r²SCAN, initial state alone predicts that Ge1 O8 Ti3 [P2/m] (element: Ti) has an average titanium 2p3/2 XPS binding energy (initial-state estimate) of 454.18 eV and a site-to-site spread (max − min) of Ti 2p3/2 binding energies in the initial-state approximation of 0.02 eV.